Simulation summary

Compound	System	Theory	Remark	Result
chlorine at an interfacial interstitial position in the TiSi(001)/Si(111) contact	1.95 × 10¹⁴ atoms per square centimeter	r2SCAN	another sort of site lies lower; the contact is strongly strained; an idealized interface; this method failed its lab check	energy of an interstitial in bulk Si relative to the main interface site 1.08 eV; E_rel of the interface interstitial vs. the main interface site 0.00 eV; impurity energy on the Si sublattice in the first atomic plane of TiSi, referenced to the principal interfacial site -1.18 eV; E(interstitial in TiSi bulk) − E(main interface site) 2.05 eV; energy at the Si site in bulk TiSi relative to the main interface site 0.32 eV
chlorine at an interfacial interstitial position in the NiSi(010)/Si(001) contact	1.69 × 10¹⁴ atoms per square centimeter	r2SCAN	another sort of site lies lower; a lone dopant may differ; an idealized interface; this method failed its lab check	energy of an interstitial in bulk Si relative to the main interface site 2.08 eV; site energy when replacing a host atom in the second silicon atomic layer, with the main interface site taken as zero -0.11 eV; impurity energy on the Si sublattice in the first atomic plane of NiSi, referenced to the principal interfacial site -0.08 eV; E(interstitial in NiSi bulk) − E(main interface site) 3.62 eV; energy at the Si site in bulk NiSi relative to the main interface site 1.98 eV